DFT results

crystal & case & functional & remark & NQCC C_Q for ¹⁷O [MHz] \\
\hline
non-crystalline InGaZnO$_4$ & O atom (bonded to 1 In, 2 Ga and 1 Zn; 3.93 Å from the defect) at an O vacancy (charge +2; the missing O was bonded to 1 In, 1 Ga and 2 Zn; nearest metals Zn at 1.9 Å, Ga at 2.1 Å, Zn at 2.5 Å, In at 3.0 Å and Ga at 3.1 Å) & HSE06 on r²SCAN geometries & such values missed their lab check; a learned potential made the glass & -3.00 \\